Simulation summary

Compound, Space group, Case, Theory, Remark, Result
AlIn3Ga2As6, P1, -, PET-OMat-S (machine-learned potential), -, V/N 26.5 Å3/atom
PbSi4C5, "R3m, no. 160", "neutral lead-on-silicon antisite defect (site 4 of 4), 30-atom cell, from the pure elements", PBE+D3(BJ), doubtful: it includes the strain energy of another functional's geometry, E_f 3.47 eV
gallium nitride (GaN), -, "(110) thin film, about 10 Å thick", r2SCAN+D3(BJ), -, ionization energy 5.94 eV
titanium molybdenum phosphide TiMoP2, "Imm2, no. 44", "(010) face, 9.8 Å film", r²SCAN, "doubtful: the average over energy may be far from the value at the Fermi level itself, and can even change the other way", density of states within about 0.2 eV of the Fermi energy 0.444 states/eV per atom
ordered In0.5Ga0.5S0.25Te0.75, "P3m1, no. 156", "lead-for-indium substitution (next to 1 In and 3 Te), 1 in 8", rev-vdW-DF2, "doubtful: the moment doesn't fit the electron count, so bands are partly filled on this k-mesh", total magnetization of the cell 0.557 μ_B; highest spin moment of any atom 0.100 μ_B
VW2NbS8, Pmm2, "As substituting for S (next to 2 Nb and 1 W), 12.5% As", PBE, "doubtful: the average over energy may be far from the value at the Fermi level itself, and can even change the other way", density of states within about 0.4 eV of the Fermi energy 0.485 states/eV per atom
indium aluminum sulfide InAlS3, "R32, no. 155", -, PET-OMAD-S (machine-learned potential), -, bulk modulus K 89 GPa
intermetallic TiPt3, -, "(111) thin film, about 9 Å thick, with Ir for the outermost Pt", vdW-DF-cx, -, work function φ 5.12 eV